Simulation summary

According to HSE06 on r2SCAN geometries, ZnSe (F-43m) with Cl on 6.25% of the Se sites (1.4×10²¹ cm⁻³) (periodic array of neutral dopants, at the undoped r2SCAN lattice, no spin-orbit coupling) (remark: this method missed its lab check) has a calculated band gap change of the undoped host at the same electron concentration in a jellium background of -0.135 eV.

According to HSE06 on r2SCAN geometries, MgZnO2 (Pmc21) with Nb replacing 12.5% of the Mg atoms, i.e. 2.6×10²¹ Nb atoms per cm³ (periodically doped ordered alloy, neutral impurities, r2SCAN cell parameters from before doping, excluding SOC) (remark: this method missed its lab check) has a calculated band gap change of the undoped host at the same electron concentration in a jellium background of -0.304 eV, an optical band gap widening (undoped host, same electron concentration, jellium background) of 1.417 eV, an optical effective mass for the same electron doping modelled by a uniform neutralising background instead of dopants of 0.547 m₀ and an unscreened free-carrier plasma energy of the undoped crystal with as many electrons and a uniform neutralising background of 2.58 eV.